| compound | space group | functional | remark | energy of mixing from Ti2N2O and Ti2N2S in the Cmc21 structure [meV/atom] |
|---|---|---|---|---|
| monoclinic Ti4N4SO | Cm | PBE | doubtful: the cell and its end members may not have kept one structure | 4.836 |